{"compound": "Ti3Ir2Ge3 (titanium iridium germanide)", "space_group": "No. 189", "method": "optB88-vdW", "remark": "doubtful: it includes the strain energy of another functional's geometry", "formation energy [eV/atom]": -0.6}
{"compound": "SrNiSi2", "space_group": "R3m", "method": "GGA-PBEsol", "bulk modulus [GPa]": 85}
{"compound": "intermetallic Ag3CuAl3(110) slab", "space_group": "No. 107", "system": "8.4 Å slab", "method": "GGA-PBEsol", "density of states within about 0.2 eV of the Fermi level [states/eV per atom]": 0.302}
{"compound": "intermetallic Ru2Pt3", "space_group": "No. 166", "system": "Pd_Pt (next to 12 Pt), on 1 of 21 sublattice sites", "method": "GGA-PBEsol", "substitution energy [eV]": -0.1}
{"compound": "InGeBr3(10-10) slab", "space_group": "No. 148", "system": "8.4 Å slab", "method": "optB88-vdW", "remark": "doubtful: it includes the strain energy of another functional's geometry", "surface energy [J/m2]": 0.2}
{"compound": "intermetallic NbIrCuAl", "space_group": "No. 216", "method": "PET-OMat-S+D3(BJ) (machine-learned potential)", "shear modulus (Hill average) [GPa]": 38.74, "Young's modulus (Hill average) [GPa]": 109.6, "elastic constant C11 [GPa]": 227.4, "elastic constant C12 [GPa]": 208.0, "elastic constant C44 [GPa]": 87.97, "Poisson's ratio (Hill average)": 0.415}
{"compound": "Ti6Sn2O (titanium tin oxide)", "space_group": "No. 164", "system": "neutral V_Ti, 27-atom supercell, elemental reference states", "method": "LDA", "remark": "doubtful: it includes the strain energy of another functional's geometry", "formation energy [eV]": 1.9}
{"compound": "intermetallic Cr2Rh3Zn(101) slab", "space_group": "No. 123", "system": "5.7 Å slab", "method": "HSE06", "work function [eV]": 4.2}
{"compound": "Y6AuSe5", "space_group": "C2/m", "method": "r²SCAN", "lattice constant a [Å]": 7.124, "lattice constant b [Å]": 12.32, "lattice constant c [Å]": 7.107, "β of the conventional cell [°]": 109.4}
{"compound": "Rb2ThAg2Se4 (rubidium thorium silver selenide)", "space_group": "No. 12", "system": "Sb_Se (4-fold site), 8.33% Sb doping", "method": "r²SCAN", "net spin moment of the cell [μB]": 1, "largest spin moment on one atom [μB]": 0.273}
{"compound": "Li3Hg2In3Se6S2", "space_group": "No. 1", "method": "r²SCAN", "volume [Å³/atom]": 26}
{"compound": "Zr3AlS (zirconium aluminum sulfide)", "space_group": "No. 63", "system": "neutral S_Al, 30-atom supercell, elemental reference states", "method": "LDA", "remark": "doubtful: it includes the strain energy of another functional's geometry", "formation energy [eV]": -1.8}
{"compound": "InAl4P4As", "space_group": "No. 44", "method": "MACE-MPA-0 (machine-learned potential)", "elastic Debye temperature [K]": 417.8}
{"compound": "YFe4Sn6", "space_group": "I-42m", "system": "(001) surface, 4.7 Å film", "method": "r²SCAN", "work function [eV]": 4.4}
{"compound": "K4InBr5 (potassium indium bromide)", "space_group": "No. 87", "method": "SCAN+rVV10", "electron effective mass [m_e]": 0.54}
{"compound": "intermetallic MgVPd14", "space_group": "No. 123", "system": "Ag_Pd (site 1 of 5), on 1 of 28 sublattice sites", "method": "r2SCAN+D3(BJ)", "remark": "doubtful: it includes the strain energy of another functional's geometry", "substitution energy [eV]": 0.0}
{"compound": "AuNiBi2", "space_group": "P-3m1", "method": "HSE06", "computed band gap [eV]": 0.0}
{"compound": "intermetallic Mg5In", "space_group": "No. 5", "system": "Au_Mg (site 5 of 5), on 1 of 50 sublattice sites", "method": "r²SCAN", "substitution energy [eV]": -1.0}
{"compound": "BaYAgTe3 (barium yttrium silver telluride)", "space_group": "No. 63", "system": "As_Te (3-fold site), on 1 of 18 sublattice sites", "method": "GGA-PBEsol", "remark": "doubtful", "substitution energy [eV]": 1.4}
{"compound": "Sr2RuNiSi2 (strontium ruthenium nickel silicide)", "space_group": "No. 115", "method": "HSE12s", "computed band gap [eV]": 0.0}
{"compound": "In4AlP4Sb", "space_group": "No. 8", "system": "neutral V_In (site 1 of 4), 30-atom host supercell", "method": "SCAN+rVV10", "remark": "doubtful: the moment doesn't fit the electron count, so bands are partly filled on this k-mesh", "computed gap between filled and empty levels [eV]": 0.000}
{"compound": "stannite Cu2ZnSiTe4", "system": "Zr_Zn, on 1 of 5 sublattice sites", "method": "TASK", "net spin moment of the cell [μB]": 2, "largest spin moment on one atom [μB]": 0.949}
{"compound": "tetragonal antiperovskite Cr3NAs", "method": "TM", "remark": "doubtful: the cells may be in different spin or electronic states, so their differences needn't come from the stated change", "density of states within about 0.4 eV of the Fermi level [states/eV per atom]": 0.785, "spin polarisation near the Fermi level [%]": -14.12, "largest spin moment on one atom [μB]": 1.216}
{"compound": "TiMnSb (titanium manganese antimonide)", "space_group": "No. 62", "system": "(010) slab, 5.7 Å slab", "method": "GGA-PBEsol", "remark": "doubtful", "work function [eV]": 4.3}
{"compound": "Ga2AlP2As", "space_group": "Pmm2", "system": "Si substituting for Al (next to 2 As and 2 P), 1 in 4", "method": "r2SCAN+D3(BJ)-ATM+SOC", "computed widest gap near the Fermi level [eV]": 1.325, "computed gap between filled and empty levels [eV]": 0.000}
{"compound": "TaNbWSi6 (tantalum niobium tungsten silicide)", "space_group": "No. 42", "system": "(100) slab, 9.2 Å slab", "method": "r²SCAN", "computed band gap [eV]": 0.0}
{"compound": "Ba5Bi3O (barium bismuth oxide)", "space_group": "No. 69", "system": "neutral V_Ba (12-fold site), 36-atom host supercell", "method": "GGA-PBEsol", "density of states within about 0.4 eV of the Fermi level [states/eV per atom]": 0.237}
{"compound": "MgZr3Ti2", "space_group": "P4/mmm", "system": "neutral Ti vacancy, 24-atom cell", "method": "HISS", "density of states within about 0.4 eV of the Fermi level [states/eV per atom]": 0.646}
{"compound": "InGa2As2Sb", "space_group": "P1", "method": "r²SCAN", "shear modulus (Hill average) [GPa]": 35.92, "Young's modulus (Hill average) [GPa]": 89.88, "Poisson's ratio (Hill average)": 0.251, "longitudinal speed of sound in a polycrystal [km/s]": 4.439, "transverse speed of sound in a polycrystal [km/s]": 2.559, "elastic Debye temperature [K]": 283.6}
{"compound": "K2Ca2AsP", "space_group": "No. 99", "method": "r2SCANh", "computed band gap [eV]": 2.5}
{"compound": "Ba2LaNbO6 (barium lanthanum niobium oxide)", "space_group": "No. 12", "method": "SG4", "computed widest gap near the Fermi level [eV]": 3.108, "computed gap between filled and empty levels [eV]": 3.108}
{"compound": "PdTe (palladium telluride)", "system": "(11-20)-oriented film, thickness ≈ 10 Å, Ni substituted for the outermost Pd", "method": "TM", "work function [eV]": 4.6}